DFT results

[DFT-r2SCAN] Sc4N3H3 [P-3m1]: bulk modulus = 139 GPa
[r2SCANh] Hg1 Ir2 Se4 [Fd-3m]: calculated band gap = 1.3 eV
[r2SCAN+U] Fe1 Mg7 O16 Si4 [P-1] (remark: the magnetic order is undecided): magnetic moment = 0.1 μB per atom
[G0W0 from r2SCAN (with r2SCAN's spin-orbit coupling added)] I2 Mg3 Te2 [P-3m1]: calculated least direct gap by G0W0 with spin-orbit coupling = 3.65 eV, calculated excess of the least direct gap over the band gap by G0W0 with spin-orbit coupling = 0.72 eV
[BEEF-vdW against the same mixture relaxed again] B4 Cl1 Sc3 [P-6m2], compare: mixture: energy in BEEF-vdW above the mixture of its competing phases = 35 meV per atom
[DFT-r2SCAN] Li2 O4 W1 [P-1]: mean surface energy of the equilibrium shape = 0.35 J/m², share of the equilibrium shape on its main form of face = 33 %, flatness of the equilibrium shape = 1.4, elongation of the equilibrium shape = 1.44, sphericity of the equilibrium shape = 0.85, formation energy of a 5 nm particle = -2.359 eV per atom
[r2SCAN+U] O24 Sr8 Ti7 [Aea2]: calculated band gap = 1.7 eV
[DFT-r2SCAN] Ba3 O6 Y2 [R-3c]: volume = 18 Å³ per atom